Calculations on the dissociation of gaseous GaCl2(OSiH3)⁻ into GaCl2⁻ and SiH3O with ωB97M-V//ωB97X-D3(BJ) (remark: not checked against measurements) yield a dissociation energy D_0 of 3.03 eV.
Calculations on a Ga atom (bonded to 5 O at 1.84 to 2.11 Å; 6.9 Å into the amorphous InGaZnO4 from the interface) in a stack of amorphous InGaZnO4 with an amorphous HfO2 overlayer with PBEsol ΔSCF on HSE06 geometries (remark: atoms' shifts narrowly missed their lab check; one small model of the interface) yield a Ga 2p binding energy shift relative to the average inside the amorphous InGaZnO4 of 0.23 eV, a Ga 2p binding-energy shift in the initial-state approximation, referenced to the mean line inside the amorphous InGaZnO4 layer of 0.20 eV and a total minus initial-state Ga 2p core-level shift (both relative to the mean line inside the amorphous InGaZnO4) of 0.03 eV.
With hybrid DFT (HSE06), we obtain for zirconium at the bismuth position (Zr_Bi) in BiSbTe3 (No. 10) (alloy with an ordered atomic arrangement) (remark: a further charge may be stable; this method missed its lab check) a highest stable charge state of 1 e and a lowest value of q among the stable charge states of 0.00 e.
With ωB97M-V//r2SCAN+rVV10, we obtain for Co2(CO)8 on α-cristobalite SiO2(101) with 4.9 single silanols per nm² (not dissociated, surface concentration 0.61E14 cm-2) (remark: the same calculation in r2SCAN+rVV10 missed its lab check) an adsorption energy E_ads (negative = exothermic) of -0.71 eV.
Calculations on MoOI2* → MoOI* + I* on Mo(110) with RPBE//rev-vdW-DF2 (remark: this method puts whole depositions too far uphill) yield a reaction energy with each species adsorbed separately of -0.55 eV.
With r2SCAN+rVV10//rev-vdW-DF2, we obtain for Mo(NH)(OH)Cl2* → Mo(NH)Cl2* + OH* on the Mo/N-terminated β-Mo2N(001) surface (remark: this method puts whole depositions too far uphill; the program warned about an electronic state) a reaction energy with each species adsorbed separately of 0.82 eV.
Calculations on a Zn atom (bonded to 4 O; 2.32 Å from the defect) at interstitial H (charge +1; as a hydroxyl; nearest metals Zn at 2.3 Å, In at 2.6 Å, In at 2.6 Å, Zn at 2.6 Å and In at 2.9 Å) in amorphous In-Zn oxide (In:Zn = 2:1) with DFT (r2SCAN) (remark: not checked against measurements; a learned potential made the glass; without the cell's charged background, about 0.2 eV higher per unit of positive charge; with the core hole its sign may differ) yield an initial-state Zn 1s core-level binding energy shift relative to the Zn average in the defect-free film of 0.15 eV and a Zn 1s BE shift (initial state only, same atom, defective minus pristine) of 0.13 eV.
With ωB97M-V//ωB97X-D3(BJ), we obtain for gaseous CF3SH (name: trifluoromethanethiol) a change in cation energy upon geometry optimization from the neutral structure of -0.28 eV.
Calculations on the aqueous-phase hydrolysis of the Si-Ge linkage by water in the SiH(GeH3)2-GeH3 cluster representing SiGe (associative mechanism, in pure water, 3 extra water molecules treated explicitly) with r2SCAN-D4/SMD//B3LYP-D4 (remark: this method missed its lab check) yield a free energy of the pre-reaction complex with respect to the isolated reactants at 25 °C of 20.9 kJ mol⁻¹, a Gibbs free energy of the first intermediate (adduct) relative to the separated reactants at 25 °C of 105.5 kJ mol⁻¹, a ΔG(separated reactants → Int2) at 25 °C, with the bond cleaved and a new substituent on the central atom of 97.3 kJ mol⁻¹, a free energy of the third transition state (2 hydrogen transfers) relative to the isolated reactants at 25 °C of 92.0 kJ mol⁻¹ and a free energy of the product complex with respect to the isolated reactants at 25 °C of -19.4 kJ mol⁻¹.
Calculations on a 2-atom Mo cluster on W(110) (lowest form found, unreacted with the surface) with r2SCAN+rVV10 (remark: this method missed its lab check) yield a cluster binding energy per atom vs. separated adatoms on the surface (positive = bound) of 0.07 eV, an E_detach (one atom to an isolated adatom) of 0.15 eV, a ΔE per atom relative to bulk metal of 0.67 eV and an E_bind per atom, free-atom reference (positive = stable) of 5.32 eV.
Calculations on an O atom (bonded to 1 Ga and 3 Zn; 3.17 Å from the defect) at interstitial H (charge -1; as H on metal; nearest metals Zn at 1.6 Å, Zn at 1.7 Å, Zn at 2.2 Å, Zn at 2.8 Å and Zn at 3.2 Å) in amorphous Ga-Zn oxide (Ga:Zn = 1:5) with HSE06 on r2SCAN geometries (remark: such values missed their lab check; a learned potential made the glass; usually not the lowest form at this charge; includes a lasting rearrangement of the glass) yield an electric quadrupole coupling constant C_Q of the O-17 nucleus of 3.17 MHz.
With r2SCAN + Boltzmann transport with a constant mean free path, we obtain for Li4La3Ge4 (Immm) (r2SCAN structure, axes a < b < c) (remark: not checked against measurements) an orbital contribution to the transverse MR ratio (3-axis avg., B·λ = 100 T·nm) of 2.9 %, an orbital contribution to the transverse MR ratio (3-axis avg., B·λ = 1000 T·nm) of 60 %, a longitudinal orbital MR ratio [ρ(B) − ρ(0)]/ρ(0) at Bℓ = 100 T nm, three-axis mean of 1.1 % and a longitudinal orbital MR ratio [ρ(B) − ρ(0)]/ρ(0) at Bℓ = 1000 T nm, three-axis mean of 17 %.
With HSE06 on r2SCAN geometries, we obtain for an O atom (bonded to 1 In and 2 Ga at 1.83 to 2.38 Å) in a-InGaZnO4 obtained at a quenching rate of 270 K ps⁻¹ (pristine, quenched model 6) (remark: such values missed their lab check; a learned potential made the glass) an electric quadrupole coupling constant C_Q of the O-17 nucleus of 6.01 MHz.
Calculations on P substituting for Al at the Σ9 (221)[1-10] symmetric tilt grain boundary in CsCl-type NiAl (substituting on the most compressed Al site, one solute atom per 0.74 nm²) with DFT (r2SCAN) (remark: not checked against measurements) yield an energy change on moving the solute from a substitutional site in bulk NiAl to the segregation site of -0.04 eV.
Calculations on the reaction Rh(CH2CHCH2)3* + H* → Rh(CH2CHCH2)2* + CH3CHCH2* on Si-terminated MnP-type RhSi(011) (axes b < a < c) with RPBE//rev-vdW-DF2 (remark: this method puts whole depositions too far uphill) yield a reaction energy with each species adsorbed separately of -1.66 eV.
Calculations on HCOOH adsorbed on a bare Cu2O(111) slab (not dissociated, surface concentration 0.81E14 cm-2) with ωB97M-V//r2SCAN+rVV10 (remark: partly dissociated, with a bond stretched by over 18%) yield an adsorption energy E_ads (negative = exothermic) of -1.68 eV.
With rev-vdW-DF2//r2SCAN+rVV10, we obtain for acetylacetone (enol) adsorbed on fluorinated anatase TiO2(101), with 5.2 terminal F and 5.2 bridging F per nm² (coverage 0.86 per nm², intact) (remark: not checked against measurements; a bond of the surface opens) an adsorption energy E_ads (negative = exothermic) of -0.57 eV.
Calculations on an ordered monolayer of the alkene C12H7F17 (Si-H* + R-CH=CH2 → Si-CH2CH2R*, R = 1H,1H,2H,2H-perfluorodecyl) on (111)-oriented silicon passivated with one hydrogen atom on each topmost atom (2.61 molecules/nm², 1 per cell) with r2SCAN+rVV10 on rev-vdW-DF2 geometries (remark: this kind of calculation missed its lab check; such changes were mostly too negative) yield a ΔΦ (vacuum level shift, no band bending) of 0.54 eV.
Calculations on the gas-phase dissociation Sn(OH)⁺ → Sn + OH⁺ with ωB97M-V//ωB97X-D3(BJ) (remark: not checked against measurements; an atom's spin-orbit lowering may be too small) yield a dissociation energy D_0 of 10.01 eV.
Calculations on CO/γ-TiAl(110) (Al-terminated) with optB88-vdW//rev-vdW-DF2 (remark: the same calculation in rev-vdW-DF2 missed its lab check on binding energies) yield a G_ads (harmonic), 10 Pa, 200 °C of -0.38 eV, a G_ads (harmonic), 10 Pa, 300 °C of -0.13 eV and a G_ads (harmonic), 10 Pa, 400 °C of 0.11 eV.
Calculations on CHNH(ads) → CNH(ads) + H(ads) on Al-terminated RuAl(100) with harmonic transition-state theory on rev-vdW-DF2 (remark: this method missed its lab check on barriers) yield a log10(kf/s⁻¹) at 200 °C of 3.2, a log10(kf/s⁻¹) at 300 °C of 4.9, a log10(kf/s⁻¹) at 400 °C of 6.1 and a log₁₀(k_−1/s⁻¹), reverse step, per site with θ = 1 for each reacting adsorbate, T = 300 °C of 10.0.
With ωB97M-V/C-PCM//B3LYP-D4, we obtain for Si–Ge bond cleavage in Si(OH)3-GeH3 (a cluster model of SiGe) by F⁻ in aqueous solution (with 3 extra explicit water molecules and 1 M etchant, via an associative route) (remark: this method missed its lab check; ωB97M-V's barriers for Ge and SiGe are far above those from measured etch rates) a Gibbs free energy of activation ΔG‡ at 25 °C for the greatest climb from the reactants or any previously reached minimum of 31.2 kJ mol⁻¹ and a decadic logarithm of the Eyring–Polanyi rate per bond in s⁻¹ at 25 °C with etchant at 1 mol dm⁻³ of 7.3.
Calculations on HBr attack on a Ti(OH)3-OTi(OH)3 cluster representing TiO2 with Ti–O bond rupture in aqueous medium (3 additional explicit water molecules, 1 M preassociated etchant, incoming ligand binds to the metal first) with r2SCAN-D4/SMD//B3LYP-D4 (remark: this method missed its lab check; the change with temperature is unreliable; the metal has fewer neighbors than in many solids, so may react far more easily than its film; the metal may hold too few waters; ωB97M-V's barriers on metals are below measured ones; forms with a further bridge, which can be much lower, were left out) yield a log10(k_Eyring/s⁻¹) per bond at 80 °C with 1 mol/L pre-associated etchant of 4.2.
Calculations on the aqueous cleavage of the Si-C bond of Si(OH)F2-CH2SiH3 (a cluster model of SiC or SiCO) by HF2⁻ (3 further explicit waters, etchant at 1 mol/L, associative path) with ωB97M-V/SMD//B3LYP-D4 (remark: this method missed its lab check; B3LYP-D4 and ωB97M-V disagree, so the saddle may be misplaced) yield a Gibbs free energy of activation ΔG‡ at 25 °C for the greatest climb from the reactants or any previously reached minimum of 106.9 kJ mol⁻¹, a decadic logarithm of the Eyring–Polanyi rate per bond in s⁻¹ at 25 °C with etchant at 1 mol dm⁻³ of -5.9 and a log k2 (Eyring, per bond, k2 in M⁻¹ s⁻¹, 25 °C, infinite dilution) of -5.9.
With ωB97M-V//ωB97X-D3(BJ), we obtain for the gas-phase dissociation RuH2F2 → RuHF2 + H (remark: not checked against measurements) a bond cleavage energy at 0 K of 2.37 eV.
With HSE06 ΔSCF on r2SCAN+rVV10 geometries, we obtain for a C atom (bonded to 2 C and O) of intact adsorbed acetylacetone (enol) on clean (001) face of HfO2 in the monoclinic phase (coverage 0.95 × 10¹⁴ cm⁻²) (remark: its lab check passed, but had no case like this; the surface is metastable, as it has a lower form; at best metastable, as a reacted form is lower; a bond of the surface opens) a C 1s core-level binding energy (CLBE, from the surface's pre-adsorption vacuum level, aligned to one measured peak) of 291.91 eV.
With optB88-vdW//PBE0-D3(BJ), we obtain for the gas-phase reaction Rh(CH2CHCH2)3 → Rh(CH2CHCH2)2 + CH2CHCH2 (remark: not checked against measurements) a molar enthalpy of reaction at 298 K of 225.0 kJ mol⁻¹.
With LDA on rescaled PBEsol geometries, we obtain for a (10-11) slab of ruthenium metal (Ru) (No. 194) (no reconstruction, short-d12 terrace termination) (remark: not checked against measurements) a surface energy σ of 3.52 J/m².
With ωB97M-V//ωB97X-D3(BJ), we obtain for gaseous Ir(PH3) (name: (phosphine)iridium) (remark: not checked against measurements; a ground state's spin is unsure) an adiabatic electron affinity (EA_a) of 0.52 eV and an anion VDE of 0.56 eV.
With r2SCAN with HSE06 band edges, we obtain for boron at the oxygen position (B_O) in t-zirconium oxide a highest stable charge state of 5 e and a lowest value of q among the stable charge states of -3 e.
With HSE06 on r2SCAN geometries, we obtain for an O atom (neighbours Zn at 2.04 Å (which has 4 O), In at 2.09 Å (4 O), In at 2.21 Å (6 O), In at 2.26 Å (6 O); 3.61 Å from the defect) at an O vacancy (charge +1; the missing O was bonded to 2 In and 1 Zn; nearest metals In at 2.0 Å, Zn at 2.1 Å, In at 2.2 Å, In at 3.1 Å and In at 3.3 Å) in amorphous In-Zn-O with In:Zn = 1:1 (remark: a learned potential made the glass; it may ionize in a larger cell; this form is never the stable one in HSE06) a s-orbital spin population in the atom's PAW sphere of 0.004 electrons and a l = 1 projected spin population in the atom's PAW augmentation sphere of 0.035 electrons.
With DFT (r2SCAN), we obtain for wurtzite AlN with 8.33% Ca and 8.33% Si on the cation sublattice (film orientation (0001), -2% biaxial strain, single quasi-random Al40Ca4Si4N48 supercell, lowest unconstrained path located for switching 48 formula units) (remark: not checked against measurements) a ferroelectric switching energy barrier of 86.8 meV per formula unit.